hexagonal AcN [P63mc, No. 186], -0.75% biaxial strain in the (0001) plane | PET-OMat-S (machine-learned potential) | lowest zone-center optical phonon frequency (negative if imaginary): 61.93 cm⁻¹
purple plague (AuAl2) | PET-OMat-S (machine-learned potential) | lowest zone-center optical phonon frequency (negative if imaginary): 203.3 cm⁻¹
BaSrV2O6 [P-6m2] | PET-OMat-S (machine-learned potential) | lowest zone-center optical phonon frequency (negative if imaginary): -97.59 cm⁻¹
monoclinic Ir2PtCoSi4 [Pm, No. 6] | MACE-MPA-0 (machine-learned potential) | lowest zone-center optical phonon frequency (negative if imaginary): 72.48 cm⁻¹
tetragonal Ba2TiTaO6 [P4/mmm, No. 123] | SevenNet-0 (machine-learned potential) | lowest zone-center optical phonon frequency (negative if imaginary): 88.55 cm⁻¹
InS [P63/mmc] | PET-OMAD-S+D3(BJ) (machine-learned potential) | lowest zone-center optical phonon frequency (negative if imaginary): 24.06 cm⁻¹
Li2MgSiGe2 [R3m] | PET-OMat-S (machine-learned potential) | lowest zone-center optical phonon frequency (negative if imaginary): 60.72 cm⁻¹
cubic GeTiO3 | MACE-MPA-0 (machine-learned potential) | lowest zone-center optical phonon frequency (negative if imaginary): -269.6 cm⁻¹
cubic IrSn2 [Fm-3m, No. 225], at 1 GPa | SevenNet-l3i5 (machine-learned potential) | lowest zone-center optical phonon frequency (negative if imaginary): 94.95 cm⁻¹
LaSO [Cmce], -1.5% uniaxial strain along [100] | MACE-MPA-0 (machine-learned potential) | lowest zone-center optical phonon frequency (negative if imaginary): 105.1 cm⁻¹
cubic TiGeO4 [F-43m, No. 216], at 6 GPa | r2SCAN | lowest zone-center optical phonon frequency (negative if imaginary): -145.7 cm⁻¹
rhombohedral GaAlSb2 [R3m, No. 160], +1.5% biaxial strain in the (0001) plane, other dimensions held | PET-MAD-S 1.6 (machine-learned potential) | lowest zone-center optical phonon frequency (negative if imaginary): 46.81 cm⁻¹
cubic NaTl3 [Pm-3m, No. 221] | MACE-MPA-0 (machine-learned potential) | lowest zone-center optical phonon frequency (negative if imaginary): 37.35 cm⁻¹
θ-Al2O3 [C2/m], +1.12% shear strain between [001] and [010] | PBE | lowest zone-center optical phonon frequency (negative if imaginary): 188.9 cm⁻¹
B2 MgAu [Pm-3m, No. 221], +1.5% biaxial strain in the (111) plane | PET-OMat-S (machine-learned potential) | lowest zone-center optical phonon frequency (negative if imaginary): 170.5 cm⁻¹
hexagonal NbW3S8 [P-6m2, No. 187] | GFN1-xTB (tight binding) | lowest zone-center optical phonon frequency (negative if imaginary): 13.00 cm⁻¹